DFT results

Q: What does PET-OMAD-S (machine-learned potential) give for KBaSb in P63/mmc?
A: The G_Hill is 15.45 GPa, the E_VRH is 38.00 GPa, the elastic tensor component C11 is 43.33 GPa, the elastic tensor component C12 is 23.67 GPa, the elastic tensor component C13 is 7.73 GPa and the elastic tensor component C33 is 46.91 GPa.

Task: estimate the DFT (PBEsol) result for In3Ga2As4Sb in Cm.
Answer: G_Hill 29.80 GPa, E_VRH 76.08 GPa, ν_H 0.277, Vickers hardness (empirical model) 4.499 GPa, aggregate compressional wave velocity V_P 4.165 km/s and polycrystalline transverse sound velocity 2.315 km/s

Task: estimate the DFT (PBEsol) result for Rb2OsO4 in I-42m.
Answer: G_Hill 3.45 GPa, E_VRH 9.64 GPa, elastic tensor component C11 28.82 GPa, elastic tensor component C12 12.26 GPa, elastic tensor component C13 11.10 GPa and elastic tensor component C33 19.55 GPa

Task: estimate the PET-OMAD-S (machine-learned potential) result for PtCuAl4 in C2/m.
Answer: G_Hill 42.36 GPa, E_VRH 112.3 GPa, ν_H 0.326, aggregate compressional wave velocity V_P 5.149 km/s, polycrystalline transverse sound velocity 2.618 km/s and Θ_D (elastic) 343.7 K

Q: What does MACE-MPA-0 (machine-learned potential) give for Mg4Sn3 in Immm?
A: The G_Hill is 8.54 GPa, the E_VRH is 24.12 GPa, the ν_H is 0.411, the aggregate compressional wave velocity V_P is 3.547 km/s, the polycrystalline transverse sound velocity is 1.376 km/s and the Θ_D (elastic) is 161.4 K.

Q: What does MACE-MPA-0 (machine-learned potential) give for Ni7Al3 in C2/m?
A: The G_Hill is 78.09 GPa, the E_VRH is 204.1 GPa, the ν_H is 0.306, the aggregate compressional wave velocity V_P is 6.259 km/s, the polycrystalline transverse sound velocity is 3.306 km/s and the Θ_D (elastic) is 488.5 K.

Task: estimate the PET-OMat-S (machine-learned potential) result for Sc3VO6 in R3.
Answer: G_Hill 72.70 GPa, E_VRH 191.8 GPa, ω_max(Γ) of the simulation cell 627.9 cm⁻¹, E_mix (ref. V2O3 and Sc2O3, both R-3c) 8.776 meV/atom, ν_H 0.319 and aggregate compressional wave velocity V_P 8.242 km/s

Q: What does EAM (force field) give for Ta7Mo in I4/mmm?
A: The G_Hill is 71.86 GPa, the E_VRH is 192.3 GPa, the elastic tensor component C11 is 303.1 GPa, the elastic tensor component C12 is 126.6 GPa, the elastic tensor component C13 is 162.7 GPa and the elastic tensor component C33 is 272.1 GPa.

Q: What does MACE-MPA-0 (machine-learned potential) give for CdSnO3 in R3c?
A: The G_Hill is 66.94 GPa, the E_VRH is 174.4 GPa, the elastic tensor component C11 is 273.7 GPa, the elastic tensor component C12 is 130.4 GPa, the elastic tensor component C13 is 96.53 GPa and the elastic tensor component C33 is 176.0 GPa.

Task: estimate the PET-OMat-S (machine-learned potential) result for Zr2MoGe2 in P4/mbm.
Answer: G_Hill 91.91 GPa, E_VRH 228.1 GPa, elastic tensor component C11 264.8 GPa, elastic tensor component C12 111.4 GPa, elastic tensor component C13 88.81 GPa and elastic tensor component C33 222.1 GPa

Q: What does PET-OMat-S (machine-learned potential) give for Nb8SnAu3C4 in Imm2?
A: The G_Hill is 72.49 GPa, the E_VRH is 190.4 GPa, the ω_max(Γ) of the simulation cell is 643.5 cm⁻¹, the E_mix (ref. Nb2AuC and Nb2SnC, both P63/mmc) is -17.90 meV/atom, the ν_H is 0.313 and the aggregate compressional wave velocity V_P is 5.150 km/s.

Q: What does SevenNet-0 (machine-learned potential) give for PtAg2Cu3 in Pmmm?
A: The G_Hill is 20.15 GPa, the E_VRH is 57.07 GPa, the ν_H is 0.416, the aggregate compressional wave velocity V_P is 3.517 km/s, the polycrystalline transverse sound velocity is 1.332 km/s and the Θ_D (elastic) is 183.9 K.

Task: estimate the PET-MAD-S 1.6 (machine-learned potential) result for Ti9Zn3C2N in P-3m1.
Answer: G_Hill 63.65 GPa, E_VRH 168.2 GPa, ω_max(Γ) of the simulation cell 719.1 cm⁻¹, E_mix (ref. Ti3ZnN and Ti3ZnC, both Pm-3m) -4.629 meV/atom, ν_H 0.321 and aggregate compressional wave velocity V_P 6.764 km/s

Q: What does PET-MAD-S 1.6 (machine-learned potential) give for NaTl2AlF6 in Fm-3m?
A: The G_Hill is 21.97 GPa, the E_VRH is 57.74 GPa, the elastic tensor component C11 is 82.00 GPa, the elastic tensor component C12 is 36.80 GPa, the elastic tensor component C44 is 21.55 GPa and the ν_H is 0.315.

Q: What does PET-MAD-S 1.6 (machine-learned potential) give for Ti3S in Cmcm?
A: The G_Hill is 65.32 GPa, the E_VRH is 169.5 GPa, the ν_H is 0.297, the aggregate compressional wave velocity V_P is 6.841 km/s, the polycrystalline transverse sound velocity is 3.674 km/s and the Θ_D (elastic) is 494.5 K.

Q: What does SevenNet-l3i5+D3(BJ) (machine-learned potential) give for IrSF in P3m1?
A: The G_Hill is 14.11 GPa, the E_VRH is 38.88 GPa, the elastic tensor component C11 is 131.2 GPa, the elastic tensor component C12 is 90.42 GPa, the elastic tensor component C13 is 24.94 GPa and the elastic tensor component C33 is 44.63 GPa.

Q: What does SevenNet-l3i5 (machine-learned potential) give for NiInSn in F-43m?
A: The G_Hill is 23.53 GPa, the E_VRH is 64.19 GPa, the E_mix (ref. NiSn2 and NiIn2, both Fm-3m) is -44.32 meV/atom, the ν_H is 0.364, the aggregate compressional wave velocity V_P is 3.716 km/s and the polycrystalline transverse sound velocity is 1.717 km/s.

Task: estimate the PET-OMAD-S (machine-learned potential) result for Zn2Al3 in P-3m1.
Answer: G_Hill 7.93 GPa, E_VRH 23.03 GPa, elastic tensor component C11 102.1 GPa, elastic tensor component C12 62.50 GPa, elastic tensor component C13 68.39 GPa and elastic tensor component C33 109.8 GPa

Q: What does PET-OMat-S (machine-learned potential) give for AgAlSSe in Cc?
A: The G_Hill is 18.38 GPa, the E_VRH is 49.79 GPa, the ω_max(Γ) of the simulation cell is 411.3 cm⁻¹, the ν_H is 0.354, the aggregate compressional wave velocity V_P is 4.319 km/s and the polycrystalline transverse sound velocity is 2.051 km/s.

Task: estimate the PET-OMat-S (machine-learned potential) result for Ti4TaCo5 in P4/mmm.
Answer: G_Hill 53.42 GPa, E_VRH 144.1 GPa, elastic tensor component C11 206.6 GPa, elastic tensor component C12 109.7 GPa, elastic tensor component C13 145.5 GPa and elastic tensor component C33 235.8 GPa

Q: What does HSE06 hybrid DFT give for AgAlSTe in Cc?
A: The G_Hill is 19.68 GPa, the E_VRH is 52.51 GPa, the ν_H is 0.334, the aggregate compressional wave velocity V_P is 4.071 km/s, the polycrystalline transverse sound velocity is 2.034 km/s and the Θ_D (elastic) is 230.2 K.

Q: What does SevenNet-l3i5 (machine-learned potential) give for Zr2Pt3Si4 in Cmce?
A: The G_Hill is 41.86 GPa, the E_VRH is 115.9 GPa, the ν_H is 0.384, the aggregate compressional wave velocity V_P is 4.673 km/s, the polycrystalline transverse sound velocity is 2.027 km/s and the Θ_D (elastic) is 270.9 K.

Q: What does MEAM (force field) give for Co3Al4 in R3m (remark: doubtful: it relaxed to a cell whose proportions differ from the given one's by over 8%)?
A: The G_Hill is 50.58 GPa, the E_VRH is 134.2 GPa, the elastic tensor component C11 is 220.9 GPa, the elastic tensor component C12 is 123.0 GPa, the elastic tensor component C13 is 91.85 GPa and the elastic tensor component C33 is 148.3 GPa.

Task: estimate the PET-OMat-S (machine-learned potential) result for Ni3Sb in I4/mmm.
Answer: G_Hill 64.45 GPa, E_VRH 171.2 GPa, elastic tensor component C11 235.5 GPa, elastic tensor component C12 134.9 GPa, elastic tensor component C13 131.1 GPa and elastic tensor component C33 226.1 GPa